DFT results

* MgBi2O6 (space group P42/mnm), Ti substituting for Mg, 1 in 4: DFT-HSE06 calculated largest E_g near the Fermi energy 0.679 eV, calculated highest occupied to lowest unoccupied eigenvalue gap 0.000 eV; vs expt.: undoped MgBi2O6 (P42/mnm): optical gap = 1.61 eV (diffuse reflectance)
* MgCd3SeTe3 (space group Amm2): DFT-HSE06 calculated largest E_g near the Fermi energy 1.562 eV, calculated highest occupied to lowest unoccupied eigenvalue gap 1.562 eV